formula	functional	remark	log10 of the doping limit in cm⁻³
GeSi alloy (Si fraction: 30%, dopant: Ga, doping level: 10^19.5/cm³, growth temperature: 900 °C)	HSE (25% exact exchange in Si, 33% in Ge) defect energies with mass action	in holes, at the solubility limit	20.51
Si, doped with 10^19.9 cm⁻³ Ga, grown at 900 °C	VASP (PBEsol)	in holes, at the solubility limit	19.88
CuInSe₂ doped to 10^18 cm⁻³ with zinc and prepared at a growth temperature of 600 °C, a copper share of 1 and an anion share of 1	VASP (PBEsol)	in holes, at the solubility limit	20.87
Si co-doped with B (10^20.55 cm⁻³) and Sn (10^20.3 cm⁻³) and grown at 1200 °C	VASP (PBEsol with hybrid band edges)	in holes, at the solubility limit	19.97
WS₂ grown at 900 °C with anion share 0, incorporating 30% WSe₂ and 10^19 tantalum atoms per cm³	VASP (PBEsol with hybrid band edges)	in holes, at the solubility limit	20.14
Ge, doped with 10^19.9 cm⁻³ Ga and 10^16 cm⁻³ P, grown at 900 °C with 10^−4 bar of hydrogen, annealed at 600 °C	VASP (PBEsol with hybrid band edges)	in holes, at the solubility limit	20.67
Ge with 50% Si, doped with 10^19.6 cm⁻³ Ga, grown at 900 °C	our DFT code (r2SCAN)	in holes, at the solubility limit	20.70
SnSe with 10^17.5 thallium dopant atoms per cubic centimetre, synthesized at 450 °C with the anion share set to 1	our DFT code (r2SCAN)	in holes, at the solubility limit	20.59
CuAlO₂ grown in a hydrogen ambient (10^0 bar, 910 °C, anion share 0.7, Cu share 1) with Mg at a doping level of 10^20.6 cm⁻³ and given a post-growth anneal at 600 °C	our DFT code (r2SCAN)	hydrogen from H2 or its compound with the anion, whichever gives it the lower chemical potential; in holes, at the solubility limit	20.63
SnS with 10^18.4 potassium dopant atoms per cubic centimetre, synthesized at 370 °C with the anion share set to 1	our DFT code (r2SCAN)	in holes, at the solubility limit	19.70
AlAs, doped with 10^19.5 cm⁻³ Be, grown at 900 °C with anion share 0.65	our DFT code (r2SCAN)	in holes, at the solubility limit	20.00
BP doped to 10^19.6 cm⁻³ with beryllium, grown at 1050 °C in 10^−1 bar of hydrogen with the anion chemical potential a fraction 0.5 of the way from the anion-poor to the anion-rich limit, and subsequently annealed at 600 °C	HSE (25% exact exchange, 33% in cubic BN) defect energies in mass action	in holes, at the solubility limit	18.34
BP, doped with 10^18.5 cm⁻³ Be, grown at 900 °C with anion share 0.25 and 10^−3 bar of hydrogen, annealed at 575 °C	VASP (PBEsol with hybrid band edges)	in holes, at the solubility limit	18.26
ZnTe with 10^20.6 lithium dopant atoms per cubic centimetre, synthesized at 1000 °C with the anion share set to 1	HSE (33% exact exchange) defect energies in mass action	in holes, at the solubility limit	19.73
Si:B (N_B = 10^19.55 cm⁻³, T_growth = 1200 °C)	VASP (PBEsol)	in holes, at the solubility limit	20.22
GaSb, doped with 10^19.95 cm⁻³ Zn, grown at 700 °C with anion share 0.7 and 10^−1 bar of hydrogen, annealed at 400 °C	VASP (PBEsol with hybrid band edges)	in holes, at the solubility limit	20.40
InSe grown at 325 °C with anion share 1, incorporating 20% GaSe and 10^15 cadmium atoms per cm³	VASP (PBEsol with hybrid band edges)	in holes, at the solubility limit	14.85
GaAs, doped with 10^16.87 cm⁻³ Mg, grown at 1000 °C with anion share 0 and 10^−2 bar of hydrogen, annealed at 500 °C	VASP (PBEsol)	in holes, at the solubility limit	19.75
GaAs with 40% GaP, doped with 10^18.25 cm⁻³ Be, grown at 900 °C with anion share 0.4	our DFT code (r2SCAN)	in holes, at the solubility limit	20.41
SnSe, doped with 10^16 cm⁻³ Na, grown at 300 °C with anion share 1	our DFT code (r2SCAN)	in holes, at the solubility limit	19.93
MoSe2, doped with 10^20.52 cm⁻³ Ti, grown at 1100 °C with anion share 0.8	VASP (PBEsol with hybrid band edges)	in holes, at the solubility limit	17.52
SnS–SnSe alloy (10% SnSe) with lithium and germanium doping levels of 10^18.55 and 10^20.7 cm⁻³, respectively, grown at 400 °C (anion share 1, hydrogen pressure 10^−1.5 bar) and post-annealed at 400 °C	our DFT code (r2SCAN)	hydrogen from H2 or its compound with the anion, whichever gives it the lower chemical potential; in holes, at the solubility limit	20.06
4H-SiC co-doped with Al (10^17.55 cm⁻³) and Sn (10^16.2 cm⁻³) and grown at 1500 °C with an anion share of 0.8	VASP (PBEsol with hybrid band edges)	in holes, at the solubility limit	16.76
WS2, doped with 10^15.8 cm⁻³ Ti, grown at 1100 °C with anion share 0.7	VASP (PBEsol)	in holes, at the solubility limit	18.58